First-principles data

Formula & Space group & Case & Functional & Remark & Result \\
\hline
CuIrO$_2$ & R$\bar{3}$m, No. 166 & temperature: 300 & Boltzmann equation in the hybrid HSE06 & - & orientation-averaged phonon thermal conductivity at 300 K calculated with the HSE06 hybrid functional 102.6 W/m·K; lattice thermal conductivity along the least conductive direction at 300 K (BTE, HSE06) 70.71 W/m·K; lattice thermal conductivity anisotropy ratio κ$_{max}$/κ$_{min}$ at 300 K (BTE, HSE06) 1.68; mode-averaged relative phonon linewidth ⟨Γ/ω⟩ (HSE06 + BTE, 300 K) 0.22 %; relative coherence contribution to the lattice thermal conductivity at 300 K (BTE, HSE06) 0.07 % \\
MgAlAsSe & Pmm2 & temperature: 300 & Boltzmann equation in the hybrid HSE06 & - & orientation-averaged phonon thermal conductivity at 300 K calculated with the HSE06 hybrid functional 16.2 W/m·K; lattice thermal conductivity along the least conductive direction at 300 K (BTE, HSE06) 11.75 W/m·K; lattice thermal conductivity anisotropy ratio κ$_{max}$/κ$_{min}$ at 300 K (BTE, HSE06) 1.83; mode-averaged relative phonon linewidth ⟨Γ/ω⟩ (HSE06 + BTE, 300 K) 0.49 %; relative coherence contribution to the lattice thermal conductivity at 300 K (BTE, HSE06) 1.89 % \\
ZnSnTeO6 & P42nm & temperature: 300 & Boltzmann equation in the hybrid HSE06 & - & orientation-averaged phonon thermal conductivity at 300 K calculated with the HSE06 hybrid functional 14.5 W/m·K; lattice thermal conductivity along the least conductive direction at 300 K (BTE, HSE06) 14.46 W/m·K; lattice thermal conductivity anisotropy ratio κ$_{max}$/κ$_{min}$ at 300 K (BTE, HSE06) 1.00; mode-averaged relative phonon linewidth ⟨Γ/ω⟩ (HSE06 + BTE, 300 K) 1.25 %; relative coherence contribution to the lattice thermal conductivity at 300 K (BTE, HSE06) 2.50 % \\
MgIr$_2$S$_4$ & Fd$\bar{3}$m, No. 227 & temperature: 300 & Boltzmann equation in the hybrid HSE06 & - & orientation-averaged phonon thermal conductivity at 300 K calculated with the HSE06 hybrid functional 33.6 W/m·K; lattice thermal conductivity along the least conductive direction at 300 K (BTE, HSE06) 33.63 W/m·K; lattice thermal conductivity anisotropy ratio κ$_{max}$/κ$_{min}$ at 300 K (BTE, HSE06) 1.00; mode-averaged relative phonon linewidth ⟨Γ/ω⟩ (HSE06 + BTE, 300 K) 0.38 %; relative coherence contribution to the lattice thermal conductivity at 300 K (BTE, HSE06) 0.71 % \\
CuPdO$_2$ & I4$_1$22, No. 98 & temperature: 300 & Boltzmann equation in the hybrid HSE06 & without scattering by spins & orientation-averaged phonon thermal conductivity at 300 K calculated with the HSE06 hybrid functional 75.8 W/m·K; lattice thermal conductivity along the least conductive direction at 300 K (BTE, HSE06) 71.92 W/m·K; lattice thermal conductivity anisotropy ratio κ$_{max}$/κ$_{min}$ at 300 K (BTE, HSE06) 1.08 \\
CsPaO$_3$ & R$\bar{3}$, No. 148 & temperature: 300 & Boltzmann equation in the hybrid HSE06 & - & orientation-averaged phonon thermal conductivity at 300 K calculated with the HSE06 hybrid functional 2.2 W/m·K; lattice thermal conductivity along the least conductive direction at 300 K (BTE, HSE06) 0.86 W/m·K; lattice thermal conductivity anisotropy ratio κ$_{max}$/κ$_{min}$ at 300 K (BTE, HSE06) 3.34; mode-averaged relative phonon linewidth ⟨Γ/ω⟩ (HSE06 + BTE, 300 K) 2.60 %; relative coherence contribution to the lattice thermal conductivity at 300 K (BTE, HSE06) 8.65 % \\
monazite-type praseodymium orthovanadate & - & temperature: 300 & Boltzmann equation in the hybrid HSE06 & - & orientation-averaged phonon thermal conductivity at 300 K calculated with the HSE06 hybrid functional 2.1 W/m·K; lattice thermal conductivity along the least conductive direction at 300 K (BTE, HSE06) 1.85 W/m·K; lattice thermal conductivity anisotropy ratio κ$_{max}$/κ$_{min}$ at 300 K (BTE, HSE06) 1.23; average frequency-normalised phonon broadening at 300 K at the HSE06 level 3.2 %; relative coherence contribution to the lattice thermal conductivity at 300 K (BTE, HSE06) 20.84 % \\
K$_5$CuO$_2$(O$_2$) & Cc, No. 9 & temperature: 300 & Boltzmann equation in the hybrid HSE06 & - & orientation-averaged phonon thermal conductivity at 300 K calculated with the HSE06 hybrid functional 0.96 W/m·K; lattice thermal conductivity along the least conductive direction at 300 K (BTE, HSE06) 0.78 W/m·K; lattice thermal conductivity anisotropy ratio κ$_{max}$/κ$_{min}$ at 300 K (BTE, HSE06) 1.58; mode-averaged relative phonon linewidth ⟨Γ/ω⟩ (HSE06 + BTE, 300 K) 6.42 %; relative coherence contribution to the lattice thermal conductivity at 300 K (BTE, HSE06) 45.29 % \\
AlSi$_2$C$_2$N & R3m, No. 160 & temperature: 300 & Boltzmann equation in the hybrid HSE06 & - & orientation-averaged phonon thermal conductivity at 300 K calculated with the HSE06 hybrid functional 299.1 W/m·K; lattice thermal conductivity along the least conductive direction at 300 K (BTE, HSE06) 228.28 W/m·K; lattice thermal conductivity anisotropy ratio κ$_{max}$/κ$_{min}$ at 300 K (BTE, HSE06) 1.47; mode-averaged relative phonon linewidth ⟨Γ/ω⟩ (HSE06 + BTE, 300 K) 0.16 %; relative coherence contribution to the lattice thermal conductivity at 300 K (BTE, HSE06) 0.04 % \\
TlNi$_3$ScHf$_3$Te$_8$ & P3m1, No. 156 & temperature: 300 & Boltzmann equation in the hybrid HSE06 & - & orientation-averaged phonon thermal conductivity at 300 K calculated with the HSE06 hybrid functional 0.72 W/m·K; lattice thermal conductivity along the least conductive direction at 300 K (BTE, HSE06) 0.10 W/m·K; lattice thermal conductivity anisotropy ratio κ$_{max}$/κ$_{min}$ at 300 K (BTE, HSE06) 10.09; mode-averaged relative phonon linewidth ⟨Γ/ω⟩ (HSE06 + BTE, 300 K) 2.59 %; relative coherence contribution to the lattice thermal conductivity at 300 K (BTE, HSE06) 14.17 % \\
KNa$_4$LiAlAs$_3$ & P$\bar{1}$, No. 2 & temperature: 300 & Boltzmann equation in the hybrid HSE06 & - & orientation-averaged phonon thermal conductivity at 300 K calculated with the HSE06 hybrid functional 0.67 W/m·K; lattice thermal conductivity along the least conductive direction at 300 K (BTE, HSE06) 0.54 W/m·K; lattice thermal conductivity anisotropy ratio κ$_{max}$/κ$_{min}$ at 300 K (BTE, HSE06) 1.45; mode-averaged relative phonon linewidth ⟨Γ/ω⟩ (HSE06 + BTE, 300 K) 5.78 %; relative coherence contribution to the lattice thermal conductivity at 300 K (BTE, HSE06) 38.60 % \\
KNiO$_2$ & C2/m, No. 12 & temperature: 300 & Boltzmann equation in the hybrid HSE06 & without scattering by spins & orientation-averaged phonon thermal conductivity at 300 K calculated with the HSE06 hybrid functional 5.92 W/m·K; lattice thermal conductivity along the least conductive direction at 300 K (BTE, HSE06) 1.45 W/m·K; lattice thermal conductivity anisotropy ratio κ$_{max}$/κ$_{min}$ at 300 K (BTE, HSE06) 9.41 \\